Computed values

We ran r²SCAN on an O atom (bonded to 2 In and 2 Ga; 3.91 Å from the defect) at interstitial H (charge -1; as H on metal; nearest metals Ga at 1.5 Å, Ga at 2.5 Å, In at 2.5 Å, Ga at 3.0 Å and Ga at 3.2 Å) in amorphous In-Ga mixed oxide with a molar In-to-Ga ratio of 1:5 (remark: not checked against measurements; a learned potential made the glass; usually not the lowest form at this charge; includes a lasting rearrangement of the glass; without the cell's charged background, about 0.2 eV higher per unit of positive charge; with the core hole its sign may differ) and found that its initial-state O 1s binding energy relative to the average for oxygen in the defect-free film is 0.08 eV and its ΔEB(O 1s, initial state) with respect to the same site in the defect-free cell is -0.10 eV.
When tetrakis(dimethylamido)hafnium adsorbed on a full inhibitor layer of 3-hexyne (bound by hexyne → C6H9* + ½ H2; 2.7 per nm²) on bare Cu(111) surface (1.48 nm² periodic slab model) is calculated with transition-state theory on r²SCAN+rVV10 (remark: not checked against measurements; with estimated vibrations), the 150 °C rate constant for desorption as the intact molecule, as log10(k/s⁻¹) is 12.3.
We ran HSE06 on F on O's site next to a vacancy of Al in alpha-Al2O3 in R-3c (charge -1, spin 1/2, about C1 symmetry, nucleus: O with 3 Al at 1.76 to 1.84 Å, 3.13 Å from the atom with the most spin) and found that its Np↑ − Np↓ in the atom's PAW sphere is 0.019 electrons.
We ran rev-vdW-DF2 on subsurface O interstitial at the Si-terminated Mo3Si(110) surface (O coverage 4.4 atoms/nm² (3 per cell), most weakly bound atom at its most stable site 2.15–4.3 Å below the surface, the rest staying adsorbed) and found that its largest shift in a host atom's position caused by all oxygen atoms in the cell is 0.40 Å and its total host strain energy E_strain from all O atoms in the cell is 1.71 eV.